Calculated properties

crystal & symmetry & case & experiment & method & result \\
\hline
KTeO3 & I4, no. 79 & - & - & DFT (r2SCAN) & density ρ 4.53 g/cc; signed distance to the hull of all other phases (positive above) 79 meV per atom; cohesive energy 3.68 eV/atom \\
ordered Ga0.6Al1.4Se3 & Cc, no. 9 & - & - & DFT (r2SCAN) & density ρ 4.17 g/cc; signed distance to the hull of all other phases (positive above) 2 meV per atom; cohesive energy 3.78 eV/atom \\
WRe2B & Cmcm, no. 63 & - & - & DFT (r2SCAN) & density ρ 18.71 g/cc; cohesive energy 7.56 eV/atom; N(EF) 0.432 per eV per atom \\
KGa3SnP4 & P3m1, no. 156 & - & - & r2SCAN+rVV10 & density ρ 3.98 g/cc; signed distance to the hull of all other phases (positive above) 28 meV per atom; cohesive energy 3.54 eV/atom \\
ScNbB4 & Immm, no. 71 & - & - & DFT (r2SCAN) & density ρ 5.30 g/cc; signed distance to the hull of all other phases (positive above) 16 meV per atom; cohesive energy 6.83 eV/atom; N(EF) 0.13 per eV per atom \\
Li6Cu2ZnGe3 & Imm2 & - & - & r2SCAN+rVV10 & density ρ 4.76 g/cc; signed distance to the hull of all other phases (positive above) 0 meV per atom; cohesive energy 3.00 eV/atom; N(EF) 0.22 per eV per atom \\
VMoTe2Cl6O3F7 & Pm & - & - & r2SCAN+rVV10 & density ρ 3.64 g/cc; cohesive energy 3.82 eV/atom \\
PbV4O12 & Pbcn, no. 60 & - & - & DFT (r2SCAN) & density ρ 3.71 g/cc; signed distance to the hull of all other phases (positive above) 97 meV per atom; cohesive energy 5.41 eV/atom \\
B20 CoGe & P2_13, no. 198 & - & CoGe (Ni3Sn4 type, C2/m): density = 8.24 g/cm³ (pycnometric) & DFT (r2SCAN) & density ρ 9.05 g/cc; signed distance to the hull of all other phases (positive above) 84 meV per atom; cohesive energy 4.32 eV/atom; N(EF) 0.25 per eV per atom \\
wolframite-type GaTaO4 & P2/c, no. 13 & - & - & DFT (r2SCAN) & density ρ 8.22 g/cc; signed distance to the hull of all other phases (positive above) -15 meV per atom; cohesive energy 6.38 eV/atom \\
K3Na3Sc2In4O12 & P-3m1, no. 164 & - & - & DFT (r2SCAN) & density ρ 4.88 g/cc; signed distance to the hull of all other phases (positive above) 10 meV per atom; cohesive energy 4.65 eV/atom \\
MgPdO3 & R-3, no. 148 & - & - & r2SCAN+rVV10 & density ρ 5.69 g/cc; signed distance to the hull of all other phases (positive above) 12 meV per atom; cohesive energy 4.51 eV/atom \\
CsCuF3 & I4/mcm, no. 140 & - & - & r2SCAN+U & density ρ 5.19 g/cc; signed distance to the hull of all other phases (positive above) 4 meV per atom \\
Mg2PdH4 & Pnma & no spin & - & DFT (r2SCAN) & density ρ 3.70 g/cc; cohesive energy 2.64 eV/atom \\
Ni5SbAs & P4/mmm, no. 123 & - & - & DFT (r2SCAN) & density ρ 9.07 g/cc; signed distance to the hull of all other phases (positive above) 12 meV per atom; cohesive energy 4.27 eV/atom; N(EF) 0.77 per eV per atom \\
KCu2Te2 & I4/mmm, no. 139 & - & - & DFT (r2SCAN) & density ρ 5.43 g/cc; signed distance to the hull of all other phases (positive above) -7 meV per atom; cohesive energy 3.14 eV/atom; N(EF) 0.34 per eV per atom \\
Hg4Sn3 & R-3m, no. 166 & - & - & DFT (r2SCAN) & density ρ 10.49 g/cc; signed distance to the hull of all other phases (positive above) 125 meV per atom; cohesive energy 1.51 eV/atom; N(EF) 0.42 per eV per atom \\
NaSc2PS2 & R-3m, no. 166 & - & - & r2SCAN+rVV10 & density ρ 2.92 g/cc; signed distance to the hull of all other phases (positive above) 35 meV per atom; cohesive energy 5.10 eV/atom \\
Al7Sb9 & F-43m, no. 216 & - & - & r2SCAN+rVV10 & density ρ 4.40 g/cc; signed distance to the hull of all other phases (positive above) 96 meV per atom; cohesive energy 3.32 eV/atom; N(EF) 0.14 per eV per atom \\
ZnBeSe2 & I-42d, no. 122 & - & - & r2SCAN+rVV10 & density ρ 4.93 g/cc; signed distance to the hull of all other phases (positive above) 9 meV per atom; cohesive energy 3.62 eV/atom \\
CaNd5P2S4 & C2/m & - & - & DFT (r2SCAN) & density ρ 5.39 g/cc; signed distance to the hull of all other phases (positive above) 27 meV per atom; N(EF) 0.32 per eV per atom \\
ScAlBr4Cl2 & C2, no. 5 & - & - & r2SCAN+rVV10 & density ρ 3.50 g/cc; signed distance to the hull of all other phases (positive above) 26 meV per atom; cohesive energy 3.84 eV/atom \\
Na6Ni3Si34 & R-3m, no. 166 & - & - & hybrid DFT (HSE06) & density ρ 2.66 g/cc; signed distance to the hull of all other phases (positive above) 29 meV per atom \\
WB4 & P63/mmc & - & - & DFT (r2SCAN) & density ρ 9.13 g/cc; signed distance to the hull of all other phases (positive above) 9 meV per atom; cohesive energy 6.77 eV/atom; N(EF) 0.09 per eV per atom \\